First-principles data

trigonal C2SiSn (space group P3m1), neutral silicon-site vacancy (site 1 of 3), periodic cell with 36 atoms | GGA-PBE (remark: doubtful: the moment doesn't fit the electron count, so bands are partly filled on this k-mesh) | cell spin magnetic moment 1.659 μ_B | highest spin magnetic moment among all atomic sites 0.409 μ_B
rutile MgF2 (space group P42/mnm), In substituting for Mg, 1 in 8 | DFT-LDA (remark: doubtful) | cell spin magnetic moment 0.000 μ_B | highest spin magnetic moment among all atomic sites 0.000 μ_B
monoclinic Ge4SiSn3 (space group Cm), neutral tin-site vacancy (site 3 of 3), periodic cell with 32 atoms | GGA-PBE (remark: doubtful) | cell spin magnetic moment 0.283 μ_B | highest spin magnetic moment among all atomic sites 0.028 μ_B
monoclinic CCl2N2Sr2 (space group C2/m), sulfur replacing nitrogen, S doping level: 12.5% | GGA-PBEsol | cell spin magnetic moment 1 μ_B | highest spin magnetic moment among all atomic sites 0.192 μ_B